Simulation summary

At the r²SCANh level, Y<sub>4</sub>BiTa<sub>11</sub>O<sub>36</sub> [P-1, no. 2] shows a theoretical band gap of 3.4 eV.

According to r²SCAN+rVV10, RbNa6Zn8InF24 [R3] has a density of 4.52 g/cm³, an energy above competing phases of 21 meV/atom and a cohesive energy of 3.85 eV/atom.

At the DFT-r2SCAN level, the (101) surface of FeGe2 [I4/mcm] (slab: large) shows an adsorption energy of C by r2SCAN of 3.48 eV, an adsorption energy of O by r2SCAN of 0.41 eV and an adsorption energy of C less that of O by r2SCAN of 3.06 eV.

According to DFT-r2SCAN, Ti<sub>9</sub>Nb<sub>9</sub>Zn<sub>17</sub>Ga<sub>37</sub> [C2, no. 5] (non-spin-polarized) has a theoretical band gap of 0.0 eV.

According to DFT-r2SCAN, ZrTaVCo<sub>3</sub>Sn<sub>2</sub>Bi [Cm, no. 8] has a net moment of 0.0 μB per atom.

At the DFT-r2SCAN level, La<sub>2</sub>Ag<sub>2</sub>Sn<sub>3</sub> [Cmcm, no. 63] shows an energy of formation of -0.7 eV per atom.

At the r²SCAN+rVV10 level, Zn<sub>23</sub>SiSe<sub>18</sub>S<sub>6</sub> [Cm, no. 8] shows a theoretical band gap of 1.1 eV.

At the DFT-r2SCAN level, the (0001) surface of Al5GeSe4 [P-3m1] shows a surface energy of 0.0 J/m².